Q: What does r2SCAN give for B2TeSe [R3m]?
A: The bulk modulus is 34 GPa.

Q: What does r2SCAN give for monoclinic Nb30CsC15O6 [C2/m, #12] (remark: the magnetic order is undecided)?
A: The net moment is 0.00 μB/atom.

Task: estimate the r²SCAN+rVV10 result for trigonal Sr2RbNCl2 [P-3m1, #164].
Answer: volume 25.5 Å³/atom

Task: estimate the r2SCAN result for hexagonal CuDyO2(10-10) surface [P6_3/mmc, #194].
Answer: surface energy 0.89 J/m2

Task: estimate the HSE06 result for hexagonal La3LiSiS7 [P6_3, #173].
Answer: volume 22.3 Å³/atom

Task: estimate the r2SCAN result for hexagonal Zr16C8Te7I [P-6m2, #187].
Answer: bulk modulus 137 GPa

Q: What does r²SCAN+rVV10 give for rhombohedral Zr2C [R-3m, #166]?
A: The computed band gap is 0.00 eV.

Task: estimate the r2SCAN result for rhombohedral Al10Mg3Gd12Si6O48 [R-3, #148].
Answer: density 5.87 g/cm³, energy above competing phases 11 meV/atom and cohesive energy 6.65 eV/atom

Task: estimate the RPBE result for hexagonal AgCaP(10-11) surface [P6_3/mmc, #194] (remark: relaxed again to a volume 9% larger than its try's).
Answer: adsorption energy of NH by RPBE 0.60 eV

Task: estimate the r2SCAN result for trigonal Al2Ga3Sc [P-3m1, #164].
Answer: bulk modulus 84 GPa

Q: What does r²SCAN+U+rVV10 give for the (001) surface of CuNb3O8 [P21/m]?
A: The ionization energy is 6.67 eV.

Task: estimate the r2SCAN result for rhombohedral AlPtRuTa2Sb [R3m, #160].
Answer: net moment 0.00 μB/atom

Task: estimate the r2SCAN result for rhombohedral Tb6N5 [R-3m, #166] (no spin).
Answer: density 9.27 g/cm³ and states at Fermi level 0.396 per eV per atom

Task: estimate the r2SCAN result for tetragonal AlMn5V4 [P4/m, #83].
Answer: largest atomic moment 2.96 μB, magnetisation 0.36 T and size of the spin polarisation at Fermi level 42 %

Task: estimate the r2SCAN result for trigonal PtYSbO6 [P-31c, #163].
Answer: energy of formation -1.97 eV/atom

Task: estimate the r²SCAN+rVV10 result for the (110) surface of chalcopyrite CuGaTe2 [I-42d].
Answer: surface energy 0.50 J/m2

Task: estimate the r2SCAN result for trigonal WV2 [P-3m1, #164] (no spin).
Answer: density 11.19 g/cm³, cohesive energy 5.83 eV/atom and states at Fermi level 1.242 per eV per atom

Q: What does r2SCAN give for orthorhombic Al3PtOs3ZrBa [Pmmn, #59]?
A: The energy of formation is -0.59 eV/atom.

Q: What does r2SCAN give for tetragonal Al9Ga2AuTi4(111) surface [I4/mmm, #139]?
A: The surface energy is 1.28 J/m2.

Task: estimate the r2SCAN result for monoclinic Th3As5S [P2_1/c, #14].
Answer: energy of formation -1.36 eV/atom

Q: What does r²SCAN+rVV10 give for tetragonal HgCs4Br3 [P4/mmm, #123]?
A: The net moment is 0.00 μB/atom.

Q: What does r2SCAN give for rhombohedral Al3Ga5SiO14(11-23) surface [R3, #146]?
A: The surface energy is 1.40 J/m2.

Task: estimate the r2SCAN result for La2Pd5Si2 [P4/mmm].
Answer: shear modulus 41 GPa and Young's modulus 112 GPa

Q: What does r2SCAN give for hexagonal V2HfO7 [P6_3/mmc, #194]?
A: The density is 3.33 g/cm³, the energy above competing phases is -39 meV/atom and the cohesive energy is 6.47 eV/atom.

Q: What does r²SCAN+rVV10 give for monoclinic SnPbPd4Cs3 [Cm, #8]?
A: The density is 5.37 g/cm³, the energy above competing phases is 76 meV/atom, the cohesive energy is 3.23 eV/atom and the states at Fermi level is 0.52 per eV per atom.

Task: estimate the r2SCAN result for monoclinic LiTlBa2Mg4W2O24P4 [C2, #5].
Answer: density 5.09 g/cm³, energy above competing phases 48 meV/atom and cohesive energy 5.59 eV/atom

Task: estimate the RPBE result for monoclinic PdAg2Cs2Te3(001) surface [P2_1/m, #11] (remark: on (001), next to Cs and Te).
Answer: energy of O2's fragments side by side in RPBE -2.04 eV

Q: What does RPBE give for rhombohedral TaMg2B4(0001) surface [R-3m, #166] (slab: large)?
A: The adsorption energy of Cl by RPBE is -1.65 eV, the adsorption energy of OH by RPBE is -1.67 eV and the adsorption energy of Cl less that of OH by RPBE is 0.02 eV.

Q: What does r2SCAN give for ScNbMnAl3 [P63mc]?
A: The largest atomic moment is 3.39 μB, the magnetisation is 0.00 T, the size of the spin polarisation at Fermi level is 0.00 % and the lead of parallel spins over the best other order is -111 meV per magnetic atom.

Task: estimate the r2SCAN result for tetragonal AlPd2Sc(114) surface [I4/mmm, #139] (slab: large).
Answer: adsorption energy of H by r2SCAN -0.54 eV, adsorption energy of CO by r2SCAN -1.61 eV and adsorption energy of H less that of CO by r2SCAN 1.06 eV

Q: What does r²SCAN+U+rVV10 give for rhombohedral Mo2Ni6Sb2O17 [R32, #155]?
A: The shear modulus is 48 GPa and the Young's modulus is 120 GPa.

Task: estimate the DD-RSH-CAM result for LiSiON [Pca21].
Answer: computed band gap 8.86 eV